DFT results

F6 Mo1 Rb1 Sn1 (Imma); HSE06; computed band gap 3.1 eV
MgRh4Si6 (I-42m); r2SCAN; elastic tensor component C11 290 GPa; elastic tensor component C12 106 GPa; elastic tensor component C13 99.3 GPa; elastic tensor component C33 312 GPa; elastic tensor component C44 86.4 GPa; elastic tensor component C66 45.2 GPa
Ag3 Ba2 In4 Sn1 (P-4m2); r2SCAN; Im ε_inter at ħω = 0.5 eV 78; Im ε_inter at ħω = 0.75 eV 47; Im ε_inter at ħω = 1 eV 23; Im ε_inter at ħω = 1.25 eV 17; Im ε_inter at ħω = 1.5 eV 19; Im ε_inter at ħω = 2 eV 16
Ca3Ga3Al2 (Cmcm); r2SCAN; R(450 nm) 58 %; R(550 nm) 57 %; R(633 nm) 58 %; R(650 nm) 58 %
Ca1 In3 Y2 (P4/mmm); r2SCAN; volume 27 Å³ per atom
H1 I1 Li1 (C2/m); r2SCAN+rVV10 shifted to the HSE06 gap; principal index of refraction at λ = 589 nm with vibration direction 24° from c 1.72; refractive index along the b axis at 589 nm 1.74; n (λ = 589 nm, E at 25° to a) 1.76
Be2 Cl6 Hg1 Tl2 (P-1); r2SCAN+rVV10; E_above_hull 66 meV/atom; atomization energy per atom 3.26 eV per atom; density ρ 4.65 g cm⁻³; ΔH_f (incl. SOC) -1.301 eV per atom
As2 Ca1 Zn1 (P4/nmm); r2SCAN; 3d-projected local density of states at the Fermi level per eV per calcium atom 0.21; 3d-projected local density of states at the Fermi level per eV per zinc atom 0.001; 4s-projected local density of states at the Fermi level per eV per arsenic atom 0.015; 4p-projected local density of states at the Fermi level per eV per arsenic atom 0.21
Pt2 Sr1 Zr2 (I4/mmm); r2SCAN; absolute value of eQV_zz/h at the zirconium nucleus 40.7 MHz; highest zero-field quadrupole resonance frequency of the Zr nuclei 12.2 MHz
Ba1 Hf1 O6 Sr1 Zr1 (F-43m); r2SCAN; average net Bader charge per Ba atom 1.57 e; average net Bader charge per Sr atom 1.65 e; average net Bader charge per Hf atom 2.68 e; average net Bader charge per Zr atom 2.65 e; average net Bader charge per O atom -1.43 e
Nb1 O6 Sr2 V1 (C2/m); HSE06; magnitude of the largest V magnetic moment within atomic spheres 1.47 Bohr magnetons
Cd2 Rb2 Sr1 Te4 (C2/m); HSE06; computed lowest direct bandgap 2.18 eV; computed fundamental gap including spin–orbit effects 1.96 eV; computed minimum vertical band gap in the presence of SOC 1.96 eV
Ag6 Ca5 In1 (Immm); r2SCAN; 3d-projected local density of states at the Fermi level per eV per calcium atom 0.58; 4d-projected local density of states at the Fermi level per eV per silver atom 0.027; 5s-projected local density of states at the Fermi level per eV per indium atom 0.072; 5p-projected local density of states at the Fermi level per eV per indium atom 0.66
PaHSeBr (R3m); HSE06; computed lowest direct bandgap 2.23 eV
As4 Hf3 Ni4 (Pm); r2SCAN; volume 16 Å³ per atom
C8H3Cl2CuNO4 (P21/c); r2SCAN+rVV10; effective hole mass along the crystallographic c axis 3.3 m₀; m_h* along b 6.8 m₀; hole effective mass perpendicular to the bc plane 25 m₀
Li1 Na3 O5 Te1 (P-1); r2SCAN shifted to the HSE06 gap; static index of refraction (electronic only) 1.69; ε_∞ 2.87; refractive index n (λ = 589 nm) 1.72; static electronic birefringence 0.040; Δn(589 nm) 0.045; Abbe number (ν_d) 40
Mg2 Sr13 (P-1); r2SCAN; shortest Sr–Mg bond length 3.65 angstrom; d_NN(Sr–Sr) 3.84 angstrom
Au3 Ge1 La2 (Pmm2); r2SCAN; ε′(633 nm) -2.5; imaginary permittivity ε″ at 633 nm 14
Ge1 Sn2 Te3 (Immm); r2SCAN+rVV10; Fermi-level density of states g(E_F) in the presence of SOC 0.005 per eV per atom
Ba1 O9 Rb1 Sc1 Si3 (P2_1/c); r2SCAN; computed band gap 5.5 eV
K9BiP4S16 (P21212); r2SCAN+rVV10; computed lowest direct bandgap 2.33 eV; computed fundamental gap including spin–orbit effects 1.80 eV
Al4 Mn1 Rh5 (P4/mmm); r2SCAN; normalized volume derivative of the magnetic moment, (V/M)(dM/dV) 0.25; hydrostatic bulk modulus 204 GPa
H-type lanthanum disilicate; r2SCAN; n(La 5d) per atom summed over filled states 1.1; DOS-weighted average of E − E_VBM over occupied La 5d states -2.73 eV; n(La 4f) per atom summed over filled states 0.2; DOS-weighted average of E − E_VBM over occupied La 4f states -1.73 eV; n(Si 3p) per atom summed over filled states 0.9; DOS-weighted average of E − E_VBM over occupied Si 3p states -3.91 eV
AuSb (Cmcm); r2SCAN+rVV10; ΔE_f 0.0 eV per atom
N3 Pu2 Tc1 (Immm); r2SCAN; ΔE_f -1.2 eV per atom
Ag1 Pd8 V2 (C2/m); r2SCAN; ΔE_f -0.2 eV per atom
CsNaU2O7 (P4/mmm); r2SCAN; absolute value of eQV_zz/h at the sodium nucleus 0.444 MHz; highest zero-field quadrupole resonance frequency of the Na nuclei 0.222 MHz; V_zz(U) 30.1 ×10²¹ V/m²; U quadrupolar asymmetry parameter η_Q 0.00
Sr2Ga7Sn (P-4m2); r2SCAN; product of resistivity and electron mean free path along the least favourable axis 68.6 ×10⁻¹⁶ Ω m²
V3Mo3Al2 (R32); r2SCAN; n(V 3d) per atom summed over filled states 3.9; E_F-referenced center of mass of the occupied V 3d partial DOS -1.55 eV; n(Mo 4d) per atom summed over filled states 5.4; E_F-referenced center of mass of the occupied Mo 4d partial DOS -2.14 eV; n(Al 3p) per atom summed over filled states 2.4; E_F-referenced center of mass of the occupied Al 3p partial DOS -2.73 eV
Br6 Pb1 Zn2 (C2/c); r2SCAN+rVV10; E_above_hull 34 meV/atom; atomization energy per atom 2.70 eV per atom; density ρ 4.83 g cm⁻³; ΔH_f (incl. SOC) -0.959 eV per atom
Ag2 Bi1 (Fd-3m); r2SCAN; unscreened plasma frequency 5.43 eV; RMS Fermi velocity 9.09 ×10⁵ m/s; ρ_0λ product 16.0 ×10⁻¹⁶ Ω m²